Computed values

- Hf1 N2 Ti3 Zr4 (Fmmm): r2SCAN lowest optical phonon at the zone centre (negative if imaginary) 75.89 cm⁻¹
- Zr5TiSi4 (P4/m): PBEsol lowest optical phonon at the zone centre (negative if imaginary) 135.5 cm⁻¹, resistivity from phonons at 300 K (in the basal plane) 40.01 μΩ cm, resistivity from phonons at 300 K (along c) 34.60 μΩ cm, electron-phonon coupling constant λ 0.390, electrons' mean free path at 300 K 4.173 nm